DFT results

InGa3Sb4 [Amm2], neutral Ga interstitial, 32-atom cell, from the pure elements; PET-OMat-S (machine-learned potential); E_form 1.1 eV
RuAl2 [I4/mmm, no. 139], under -0.5% of biaxial strain in the (001) plane; DFT-PBEsol; cell parameter a 3.111 Å; unit-cell parameter c 8.462 Å
cubic Laves phase HfCo2; DFT-PBE; electronic density of states near the Fermi level (within about 0.4 eV) 1.282 states/eV per atom; spin polarization ratio near the Fermi energy -33.20 %; maximum local spin moment 0.677 μB
In8AlGaP6As4 [P1]; DFT-PBE; volume per atom 26 Å^3/atom
K2SbNbO6 [Amm2], N substituting for O (next to 2 Nb), 8.33% N; DFT-PBEsol (remark: doubtful); maximum local spin moment 0.479 μB
Hf3Nb2Al3 [P63/mcm, no. 193], Sc incorporated on the Nb sublattice, 25% Sc; AM05; electronic density of states near the Fermi level (within about 0.4 eV) 0.830 states/eV per atom
Ag9Ga2Sn [P-3m1, no. 164]; DFT-PBEsol; electronic density of states near the Fermi level (within about 0.4 eV) 0.309 states/eV per atom; maximum zone-centre vibrational frequency of the computational cell 170.8 cm-1
Nb2CN [P-3m1, no. 164], under +2% of biaxial strain in the (0001) plane; DFT-PBEsol; cell parameter a 3.073 Å; unit-cell parameter c 5.365 Å
BaPb2Zn3O6 [C2, no. 5]; PBE0@PBE; computed band gap 4.1 eV
ordered In0.25Ga0.75Se [Cm, no. 8]; DFT (LDA); electron effective mass 0.07 m_e
ordered CoGe0.5Si0.5 [P21, no. 4], (001) slab, 13.5 Å film; DFT (LDA) (remark: doubtful: it includes the strain energy of another functional's geometry); surface energy per unit area 2.4 J m-2
Ga3PAsSb [P3m1, no. 156]; vdW-DF-cx; computed band gap 0.0 eV
lutetium dihydride, (111) slab, about 14 Å thick; DFT-PBEsol; vacuum work function 3.1 eV
ordered PbS0.5Se0.5 [R-3m, no. 166], neutral Pb monovacancy, 28-atom cell, from the pure elements; optB86b-vdW (remark: doubtful: it includes the strain energy of another functional's geometry); E_form 2.4 eV
ZrGe2O6 [C222, no. 21]; rigid-ion Morse (force field); volume per atom 20 Å^3/atom
Na2AgBi3S6 [P-1, no. 2], neutral Bi monovacancy (site 1 of 2), 24-atom cell; DFT-PBE; mean radial displacement of the defect's first coordination shell (positive outward) 0.128 Å; largest displacement of a host atom 0.610 Å
ScZnAlO4 [R3m, no. 160], Li incorporated on the Zn sublattice, under -3% of biaxial strain in the (0001) plane (on the ordered crystal's own axes), 1 in 4; DFT (r2SCAN) (remark: doubtful); total spin magnetic moment of the cell 1 μB; maximum local spin moment 0.167 μB
TaVO5 [P21/m, no. 11], (010) slab, 5.6 Å film; DFT-PBE (remark: doubtful: the cells may differ in a second way, such as a distortion that only some of them made, so their differences needn't come from the stated change); ionization energy 6.9 eV
HfWN2 [P-6m2, no. 187], (11-20) slab, 8.8 Å film; DFT-PBE; vacuum work function 4.2 eV
Si6GeCSn4 [Pm, no. 6], Al incorporated on the Si sublattice (site 2 of 6), 8.33% Al; DFT-PBEsol (remark: doubtful); electronic density of states near the Fermi level (within about 0.4 eV) 0.220 states/eV per atom
SnSSe [P63mc, no. 186], two-dimensional (2D) nanosheet, 4 layers; DFT (LDA) (remark: doubtful); ionization energy 6.8 eV
HfZrSnSeS5, sheet; optB88-vdW; electron affinity 5.8 eV
InGaSSe [P-6m2]; DFT (LDA); computed largest energy gap near the Fermi level 0.405 eV; computed HOMO-LUMO gap 0.405 eV
Ga2AlInAs3Sb [Pmm2, no. 25]; PBE+D3(BJ); computed band gap 0.0 eV